Within r2SCAN, rhombohedral LaAu2Sn (R-3m, no. 166) (remark: doubtful: it includes the strain energy of another functional's geometry) is found to have an energy of formation of -0.7 eV/atom.

Within HSE06+D3(BJ), Cu2S3 (R-3m) (remark: doubtful: the reference from which the result counts may be unsound) is found to have an energy of formation of 0.0 eV/atom.

Within r2SCAN, monoclinic C10Cl4N4S4 (P21/c, no. 14) (remark: doubtful: it includes the strain energy of another functional's geometry) is found to have an energy of formation of 0.1 eV/atom.

Ba2ScTaO6 (P4/mmm) was studied in MACE-MPA-0 (machine-learned potential), where its energy of formation equals -3.3 eV/atom.